We ran hybrid DFT (HSE06) on KNa2FeO3 in Pnma and found that its computed energy band gap is 4.09 eV.
We ran hybrid DFT (HSE06) on Os2 Si3 in P-4c2, tetragonal and found that its computed energy band gap is 1.26 eV. Measurements on Os2 Si3 (orthorhombic, Pbcn) find a band gap of 2.3 eV.
When As2 Cu3 K3 in R-3m, rhombohedral is calculated with hybrid DFT (HSE06), the computed energy band gap is 2.06 eV.
We ran DD-r2SCANH with spin-orbit coupling on Na1 O3 Pb1 Rb1 in C2/c, monoclinic and found that its computed energy band gap is 3.95 eV.
When RbPb2F5 in Immm is calculated with hybrid DFT (HSE06), the computed energy band gap is 5.14 eV.
We ran DFT (r2SCAN) on MgGa2SnN4 in I-4 and found that its computed energy band gap is 1.62 eV.
When BiAsO4 in I41/a is calculated with hybrid DFT (HSE06), the computed energy band gap is 4.38 eV.
When Fe1 O3 Sb1 in Pnma, orthorhombic is calculated with r2SCAN+U, the computed energy band gap is 0.97 eV.